DFT results

- BaMn4P4Y in P4/mmm, no. 123, at 3 GPa: HSE06 (remark: doubtful) elastic stiffness constant C44 38.44 GPa, Voigt-Reuss-Hill Poisson ratio ν_VRH 0.247, longitudinal wave speed c_L in a polycrystal 5.094 km/s, transverse acoustic velocity v_T in polycrystalline form 2.954 km/s, elastic-constant Debye temperature T_D 366.4 K
- Mg6STe5 in P3m1: LDA direction-averaged hole mass m_h (harmonic mean) 0.552 mₑ
- Al2GeLa2 in Cmcm, no. 63: MACE-MPA-0 (machine-learned potential) volume per atom 26 Å³/atom
- BaN3Ru in Cmcm, no. 63: r2SCAN calculated band gap E_g 0.0 eV
- Bi3FeLa2Rh4 in P-4m2, no. 115: r2SCAN (remark: not the ground state) net magnetic moment μ 0.3 Bohr magnetons per atom
- BaIrGeO6 in P312, +2% biaxial strain in the (0001) plane, other dimensions held: PBEsol (remark: doubtful) energy relative to the unstrained structure 10.10 meV atom⁻¹, average of the two in-plane principal stresses (tension taken as positive) 5.808 GPa
- Fe5MnPt6 in Cmmm, no. 65: WC D(E) averaged from about 0.4 eV below to about 0.4 eV above E_F 0.852 states/eV per atom, near-E_F spin polarization -27.17 %, maximum spin magnetic moment on a single atom 3.607 μ_B
- CrAg5 in Cmmm: PBEsol+DMFT maximum PM-phase persistent d-shell moment 4.563 μ_B, max. instantaneous d moment 4.613 μ_B